formula & symmetry & case & method & remark & result \\
\hline
AlN & - & Sb$_{N}$, total magnetic moment 0 μB for q = +4 and 1 μB for q = +3, metastable configuration at q = +3 & DFT-HSE06 & one charge is never the lowest (negative U); the spin is unsure; an unsure charge correction & generalised configuration coordinate offset ΔQ between the +4 and +3 charge states 5.71 amu^½ Å; maximum ionic displacement between the +4 and +3 charge states 0.44 Å \\
the aqueous cleavage of the Si-N bond of Si(NHSiH3)(NH2)2-NH2 (a cluster model of silicon nitride) by OH⁻ with N(CH3)4⁺ & - & 3 further explicit waters, etchant at 1 mol/L, its parts already together, associative path & r2SCAN-D4/SMD//B3LYP-D4 & this method missed its lab check; the change with temperature is unreliable; ωB97M-V's Si-N barriers are far below those from measured etch rates & per-bond log10 TST rate (rate in s⁻¹) for 1 M preassociated etchant at T = 80 °C 1.3 \\
clean Ta(110) & - & ordered monolayer of the thiol C11H24OS (R-SH → RS* + ½ H2, R = 11-hydroxyundecyl), 2-molecule cell, 3.72 molecules/nm² & rev-vdW-DF2 & this kind of calculation missed its lab check; such tilts were far too large & mean tilt angle θ of the tails relative to the surface normal 49.5 degrees \\
amorphous Ga-Zn mixed oxide with a molar Ga-to-Zn ratio of 1:5 & - & Zn atom (bonded to 4 O; 3.90 Å from the defect) at interstitial H (charge -1; as H on metal; nearest metals Zn at 1.6 Å, Zn at 1.7 Å, Zn at 2.4 Å, Zn at 2.4 Å and Zn at 3.0 Å) & HSE06 on r2SCAN geometries & such values missed their lab check; a learned potential made the glass; usually not the lowest form at this charge & ⁶⁷Zn quadrupole coupling constant (C_Q) -19.6 MHz \\
otherwise H-covered Si(110) & - & reaction SiH2Cl2(g) → SiHCl2* + H* (dissociative adsorption) at two top atoms that face each other across a trough (bare Si and bare Si), 1.25 nm² cell & transition-state theory on HSE06-D3(BJ)//r2SCAN+rVV10 & r2SCAN+rVV10 missed its lab check on barriers; a barrierless path may exist & common logarithm of the barrier-crossing frequency per free site, in s⁻¹, from the gas at 1 Torr and 400 °C 4.5; common logarithm of the barrier-crossing frequency per free site, in s⁻¹, from the gas at 1 Torr and 600 °C 4.0; common logarithm of the barrier-crossing frequency per free site, in s⁻¹, from the gas at 1 Torr and 800 °C 3.7; common logarithm of the barrier-crossing frequency per free site, in s⁻¹, from the gas at 1 Torr and 1000 °C 3.5 \\
Ge(111) terminated with one H per outermost Ge atom & - & etch step (*Ge)SiBr3 + Br(g) → *Ge• + SiBr4(g) (Br• breaking the last Si-Ge back bond, from the Si side), cell area 1.25 nm² & RPBE//r2SCAN+rVV10 & not checked against measurements; its electronic state is in doubt; without the halogen atom's spin-orbit coupling & ΔE$_r$ from isolated reactants to desorbed products -1.97 eV; ΔE$_{rxn}$ (separated reactants → adsorbed products, before desorption) -1.74 eV \\
gas-phase formation of GeH$_3$N(CH$_3$)$_2$ and H$_2$ from GeH$_4$ and HN(CH$_3$)$_2$ by protonolysis & - & - & PW6B95-D3(BJ)//ωB97X-D3(BJ) & - & ΔH$_r$(T = 298 K) 12.7 kJ/mol \\
NbB$_2$ & P6/mmm & Mn diffusion by exchange with a vacancy, substituting for Nb, as a complex with a vacant Nb site & PBEsol on r2SCAN geometries & the same calculation in r2SCAN missed its lab check; an upper bound & activation energy of diffusion at a fixed vacancy concentration 5.35 eV \\
bond scission of adsorbed HCOO that gives HCO* and O* on platinum (111) & - & - & harmonic transition-state theory on r2SCAN+rVV10//rev-vdW-DF2 & the same calculation in rev-vdW-DF2 missed its lab check on barriers & log10 of the forward rate coefficient in s⁻¹ at 200 °C -3.7; log10 of the forward rate coefficient in s⁻¹ at 300 °C -0.8; log10 of the forward rate coefficient in s⁻¹ at 400 °C 1.2; log10 of the reverse rate constant in s⁻¹ at 300 °C, per site at unit coverages 4.1 \\
amorphous In-Ga mixed oxide with a molar In-to-Ga ratio of 2:1 & - & O atom (bonded to 2 In and 2 Ga; 3.75 Å from the defect) at an O vacancy holding two H (charge +2; as one H on metal and a hydroxyl; the missing O was bonded to 1 In and 2 Ga; nearest metals Ga at 1.8 Å, Ga at 2.0 Å, In at 2.6 Å, In at 3.3 Å and In at 3.3 Å) & DFT-r2SCAN & not checked against measurements; a learned potential made the glass; includes a lasting rearrangement of the glass; without the cell's charged background, about 0.2 eV higher per unit of positive charge; with the core hole its sign may differ & initial-state O 1s binding energy relative to the average for oxygen in the defect-free film 0.06 eV; initial-state ΔBE(O 1s) vs. the same atom without the defect 0.22 eV \\
the second transition state in the aqueous cleavage of the Si-O bond of Si(CH3)2-O in the ring Si(CH3)2O(SiH2O) (a cluster model of a low-k organosilicate) by acid hydrolysis with H3O⁺ & - & 3 further explicit waters, etchant at 1 mol/L, associative path; at this point: Si-O breaks and H transfer & ωB97M-V/SMD//B3LYP-D4 & - & Wiberg bond index of the Si–O bond to the leaving group 0.36; IAO partial charge of the central Si 1.66 e; IAO charge q(O) of the leaving atom -0.93 e \\
porous organosilicate glass (SiCOH) with two methyl groups to three Si (modelled as Si27C18O45H54) & - & reaction Si-CH3 + H2S → Si-SH + CH4 of one molecule with one Si-CH3 bond, at one 1.84 Å bond picked as typical, with the attacked Si bonded to O at 1.62, O at 1.62, O at 1.64 and C at 1.84 Å, and the leaving C to H at 1.09, H at 1.09, H at 1.10 and Si at 1.84 Å at angles of 111°, 111° and 111° to the bond & transition-state theory on r2SCAN+rVV10 & not checked against measurements; the glass is a bond-switching model; no tunnelling or back reaction & log10 of the attempt frequency in s⁻¹ at 900 °C, including the zero-point energy factor 11.2 \\
In$_{0.5}$Ga$_{0.5}$As (110) surface, bare before adsorption, with 12.3 × 10¹⁴ Cl atoms/cm² adsorbed & - & reaction HCl(g) → Cl(surface) + 1/2 H2(g), cell area 1.46 nm² & r2SCAN+rVV10 & this method missed its lab check on metals; a rebuilt layer, which a real surface needn't reach; the alloy is an ordered stand-in & integral reaction energy at this coverage, averaged from zero coverage -0.71 eV \\
gas-phase dissociation MnCp(CO)2(OH2)⁺ → MnCp(CO)(OH2) + CO⁺ & - & - & ωB97M-V//ωB97X-D3(BJ) & not checked against measurements; the double hybrid and the other functionals disagree; a ground state's spin is unsure & 0 K dissociation energy 9.27 eV \\
fluorinated rutile SnO$_2$(110) with 4.7 terminal and 4.7 bridging F per nm² & - & etch step *SnF2 + HCl(g) → *SnF2-Cl + H (on 1 O) (HCl splitting its H-Cl bond), one Sn whose initial neighbour distances are O 2.02, O 2.02, O 2.03, O 2.03, F 2.08, F 2.08 Å, in a 1.29 nm² cell & RPBE//r2SCAN+rVV10 & not checked against measurements; sensitive to the slab's thickness & ΔE (separated reactants → product) 1.80 eV \\
(101) surface of α-cristobalite SiO$_2$ with 4.9 Q³ silanols/nm² & - & gain peak (mostly the C-H stretch of CH3 bonded to N) in the infrared difference spectrum (after less before, reacting groups only, field normal to the surface, 20 cm-1 line width) of the step La-O-H* + Hf(NMe2)4 → La-O-Hf(NMe2)3* + HNMe2 (earlier: LaCp3 binds at O-H and loses Cp as CpH, then H2O replaces the grafted group's Cp with OH, releasing CpH (twice)), simulation cell of 1.6 nm² & r2SCAN+rVV10 & not checked against measurements; other bonds also changed, which the equation doesn't show; the product may have lower forms & IR intensity increase ΔI per cell, as one line of the same peak height 89 km/mol \\